ωB97X-D3(BJ) gives gaseous SiBr(NMe2)⁺ (doublet, cation of: bromo(dimethylamido)silicon) a Hirshfeld partial charge on silicon of 0.60 e, a Hirshfeld partial charge on bromine of 0.15 e, a net Hirshfeld charge on the dimethylamide ligand of 0.24 e, a Hirshfeld atomic spin population of silicon of 0.72, a Hirshfeld atomic spin population of bromine of 0.19 and a Hirshfeld spin density on the NMe2 ligand of 0.09.
LAK on r2SCAN geometries predicts that an O atom (bonded to 1 In, 1 Ga and 1 Zn; 2.72 Å from the defect) at interstitial H (charge +1; as a hydroxyl; nearest metals Zn at 2.5 Å, In at 2.6 Å, In at 2.7 Å, In at 2.9 Å and In at 3.2 Å) in amorphous In-Ga-Zn oxide (In:Ga:Zn = 2:1:1) (remark: such values missed their lab check; a learned potential made the glass) has a ¹⁷O quadrupole coupling constant (C_Q) of 3.96 MHz.
ωB97X-D3(BJ) gives the transition state of the gas-phase ligand exchange Mo(N(CH3)2)4 + SiH2Cl2 → Mo(N(CH3)2)3Cl + SiH2ClN(CH3)2 (singlet path) a r(Si–N) for the bond being formed of 2.82 Å and a MBO(Si···N) for the bond being formed of 0.09.
transition-state theory on rev-vdW-DF2//r2SCAN+rVV10 gives HfCl4 adsorbed on a full inhibitor layer of pyridine (bound by pyridine → C5H4N* + ½ H2; 4.7 per nm²), less one molecule per cell, on clean Cu(111) surface (cell footprint 1.48 nm², gas pressure set to 10 Pa) (remark: not checked against measurements; it binds more strongly between the inhibitors; rates may be too high at low temperature; with estimated vibrations) a base-10 logarithm of the equilibrium fractional coverage of the intact adsorbate at 250 °C, without reactions of -7.1.
optB88-vdW//r2SCAN+rVV10 gives the reaction Ru(tmm)(CO)3 → C7H5O3Ru* + H* (by C-H scission; Ru(tmm)(CO)3 = tricarbonyl(trimethylenemethane)ruthenium) at a full inhibitor layer of acetylacetone (enol) (bound by Hacac → C5H7O2* + ½ H2; 3.3 per nm²) on clean Mo(110) surface (A = 1.54 nm² per cell) (remark: not checked against measurements) a transition-state energy relative to the separated reactants of 2.61 eV, a transition-state energy relative to the adsorbed state of 3.26 eV, a ΔE_TS, inhibited minus uninhibited surface, each at its best site of 6.89 eV and a ΔE, separated reactants → adsorbed products of 1.74 eV.
DFT (PBEsol) predicts that Ca and Ti co-doped wurtzite GaN (25% and 25% of cation sites, respectively) (zero stress, one Ga₂₄Ca₁₂Ti₁₂N₄₈ special quasirandom structure (SQS), single-domain) (remark: not checked against measurements) has a stiffness tensor element c11 of 219 GPa, a stiffness tensor element c12 of 121 GPa, a stiffness tensor element c13 of 108 GPa, a stiffness tensor element c33 of 182 GPa and a stiffness tensor element c44 of 60 GPa.
ωB97M-V//ωB97X-D3(BJ) predicts that the gas-phase reaction e + BCl(OH) → OH⁺ + BCl + 2e (remark: not checked against measurements) has a minimum energy thermochemically required for the reaction at 0 K of 17.50 eV.
r2SCAN+rVV10 + SOC gives Se on P's site in free-standing monolayer phosphorene (remark: such values missed their lab check) a charge-state transition level (1+/0) referenced to the VBM of 0.04 eV, a donor ionization energy (1+/0) of 0.99 eV, an ε(+1/0) − E_vac of -5.15 eV, an acceptor ionization energy (0/1-) of 1.13 eV, a charge-state transition level (0/1-) under the CBM of -0.10 eV and an ε(0/-1) − E_vac of -4.06 eV.
r2SCAN+rVV10 gives the reaction Si-C + HBr → Si-Br + H-C of one molecule with one Si-C bond in hydrogenated amorphous silicon carbonitride (SiCN:H) with 39% H (modelled as Si36N22C28H54) (at one 1.89 Å bond picked as typical, with the attacked Si bonded to 3 N and 1 C, and the leaving C to 2 H and 2 Si at angles of 107°, 110° and 115° to the bond, before the molecule comes) (remark: the glass is a bond-switching model) a partial charge of the attacked silicon from Bader analysis of 3.00 e and a Bader charge q(C) of the leaving atom of -1.45 e.
HSE06-D3(BJ)//r2SCAN+rVV10 gives the reaction C2H2(g) → C2H2* (addition to dangling bonds; one C atom bonds to each site) at two neighbouring atoms of a step's edge (bare C and bare C) on otherwise H-terminated 4H-SiC(0001) with bilayer steps (A = 2.62 nm² per surface cell) (remark: r2SCAN+rVV10 missed its lab check on barriers; a spin crossing wasn't calculated) a forward reaction barrier from the adsorbed state of 0.34 eV, a transition-state energy relative to the separated reactants of 0.07 eV, a reverse barrier height E_b,rev of 4.45 eV and an overall energy barrier (largest rise from any state to a later one) of 0.34 eV.
PBE0-D3(BJ) on r2SCAN+rVV10 geometries predicts that the reaction Si-O + H2 → Si-H + H-O of one molecule with one Si-O bond in non-crystalline Si₂N₂O (scissile bond of 1.64 Å chosen to give a low-energy transition structure, attacked Si center bearing 1 O and 3 N, departing O 2-fold coordinated by Si with a bond angle of 115°) (remark: not checked against measurements; a learned potential made the glass) has an encounter complex energy relative to the infinitely separated molecule and glass of -0.04 eV.
DFT-LDA predicts that Ba-substituted polar orthorhombic Hf₀.₅Zr₀.₅O₂ with Ba on 3.12% of cation sites and 1.56% of the O sites vacant to compensate it ((001) thin film under 0% epitaxial strain, equal biaxial, one Zr₁₆Hf₁₅BaO₆₃ SQS supercell, single-domain, Cartesian 1 along the longest lattice vector of the polar cell, 3 along +P with fluorite as the zero of polarization) (remark: not checked against measurements) has a d33,f (clamped film, out-of-plane) of -4.59 pm/V.
RPBE//rev-vdW-DF2 predicts that the elementary step CHCCHCHCHC* → CCHCHCHC* + CH* on the Ru/Si-terminated (110) surface of RuSi in the CsCl structure type (remark: the barrier may be too low, as DFT didn't follow the whole path) has an intrinsic activation energy of the surface step, from the adsorbed reactant of 1.70 eV.
RPBE//r2SCAN+rVV10 predicts that the reaction PH2C(CH3)3(g) → PHC(CH3)3* + H* (dissociative adsorption) at the two atoms of one dimer (bare Si and bare Si) on hydrogen-passivated (2×1) reconstruction of the silicon (001) surface, outside the reaction site (A = 2.36 nm² per surface cell) (remark: not checked against measurements) has an E_ads before reaction (negative = bound) of -0.59 eV and a reaction energy relative to the separated reactants of -1.50 eV.
PBEsol (partly with r2SCAN force constants) + T-matrix and Boltzmann transport gives a cobalt dopant on an aluminum site in wurtzite aluminum nitride (defect charge -1, spin moment 3 μ_B, concentration 1·10²⁰ cm⁻³, neglecting scattering by free electrons and holes) (remark: the same calculation in r2SCAN missed its lab check on dopants that give free carriers; the defect's scattering is probably a little low; leaves out scattering by the defect's spin or reorientation) a mode-averaged phonon-defect scattering rate at ν = 2 THz of 0.54 ns⁻¹, a mode-averaged phonon-defect scattering rate at ν = 3 THz of 5.3 ns⁻¹, a mode-averaged phonon-defect scattering rate at ν = 4 THz of 87 ns⁻¹, a mode-averaged phonon-defect scattering rate at ν = 6 THz of 93 ns⁻¹, a mode-averaged phonon-defect scattering rate at ν = 8 THz of 91 ns⁻¹ and a mode-averaged phonon-defect scattering rate at ν = 12 THz of 92 ns⁻¹.
PBE0-D3(BJ)//ωB97X-D3(BJ) predicts that the electron-impact fragmentation of HNSi gas into the anion NH⁻ and the atomic cation Si⁺ (parent molecule: iminosilylene) (remark: not checked against measurements) has a minimum energy thermochemically required for the reaction at 0 K of 14.22 eV.
r2SCAN meta-GGA predicts that an H atom (neighbours In at 1.81 Å (which has 4 O), In at 2.02 Å (5 O), In at 2.40 Å (5 O); nearest O at 2.42 and 2.56 Å) at interstitial H (charge -1; as H on metal; nearest metals In at 1.8 Å, In at 2.0 Å, In at 2.4 Å, In at 3.2 Å and In at 3.6 Å) in amorphous mixed oxide of indium, gallium and zinc in the atomic proportions 4:1:1 (remark: such values missed their lab check, which had only other elements; a learned potential made the glass; the structure isn't a minimum in HSE06; usually not the lowest form at this charge; includes a lasting rearrangement of the glass) has a ²H NMR quadrupolar coupling parameter C_Q of 0.064 MHz and an EFG tensor asymmetry of 0.33.
PBE0-D3(BJ)//ωB97X-D3(BJ) gives the gas-phase dissociative ionization e⁻ + Si(CH2tBu)(OMe)3 → Si(CH2tBu)(OMe)2⁺ + OCH3 + 2 e⁻ (remark: not checked against measurements) a minimum energy thermochemically required for the reaction at 0 K of 10.62 eV.
HSE06 on r2SCAN geometries gives an O atom (bonded to 2 In and 1 Ga; 3.62 Å from the defect) at interstitial H (charge +1; as a hydroxyl; nearest metals Ga at 2.4 Å, In at 2.7 Å, Ga at 3.0 Å, Ga at 3.0 Å and In at 3.1 Å) in amorphous In-Ga mixed oxide with a molar In-to-Ga ratio of 1:1 (remark: such values missed their lab check; a learned potential made the glass) a ¹⁷O quadrupole coupling constant (C_Q) of 5.58 MHz.
HSE06 on r2SCAN geometries predicts that an O atom (bonded to 1 In, 2 Ga and 1 Zn; 3.63 Å from the defect) at interstitial H (charge +1; as a hydroxyl; nearest metals Ga at 2.3 Å, Zn at 2.6 Å, Zn at 2.7 Å, Ga at 2.9 Å and In at 3.1 Å) in low-density amorphous InGaZnO₄ (5.53 g/cm³) (remark: such values missed their lab check; a learned potential made the glass) has a ¹⁷O quadrupole coupling constant (C_Q) of -3.03 MHz.
harmonic transition-state theory on r2SCAN+rVV10//rev-vdW-DF2 gives dissociation of adsorbed SiFI₃ into SiI₃* and F* on Si-terminated TaSi₂(101̄2) (remark: the same calculation in rev-vdW-DF2 missed its lab check on barriers; the path may rise further; only an estimate, as no saddle converged; further bonds break past the saddle) a log10 of the forward rate coefficient in s⁻¹ at 200 °C of 8.1, a log10 of the forward rate coefficient in s⁻¹ at 300 °C of 8.8, a log10 of the forward rate coefficient in s⁻¹ at 400 °C of 9.3, a log10 k_b (s⁻¹ per site, unit coverages) at 300 °C of 1.2 and a base-10 logarithm of the reactive sticking coefficient at 300 °C of -3.3.
PBEsol on HSE06 geometries predicts that an O vacancy with added 2 H (charge +4; 1.6 Å into the amorphous Al2O3 from the interface; nearest its centre are O at 1.3 Å, H at 1.4 Å and O at 1.8 Å) in a stack of bilayer of a-Al₂O₃ on top of a-InGaZn₄O₇ (remark: atoms' shifts narrowly missed their lab check; one small model of the interface; includes a wider rearrangement of the stack; atoms move off their sites; the passivant doesn't stay bonded at the defect) has an O 1s ΔBE due to the defect (initial state, single atom, r = 4.6 Å from the defect centre) of 0.84 eV.
RPBE predicts that LiTaO3 in R3c (LiNbO3-type structure, in shear on (0001) along [-1100], other stresses relaxed) has a shear force per unit deformed area at 1.4% shear strain of 0.96 GPa, a shear force per unit deformed area at 3.5% shear strain of 2.51 GPa, a shear force per unit deformed area at 7% shear strain of 5.05 GPa, a shear force per unit deformed area at 8.8% shear strain of 6.08 GPa, a shear force per unit deformed area at 10.5% shear strain of 6.88 GPa and a shear force per unit deformed area at 11.3% shear strain of 6.95 GPa.
DFT-LDA gives wurtzite AlN doped with 16.7% La on the cation sites ((0001) thin film under -2% biaxial strain, one quasirandom Al₄₀La₈N₄₈ supercell) (remark: not checked against measurements) a c-axis longitudinal speed of sound under open-circuit conditions of 8.81 km s⁻¹.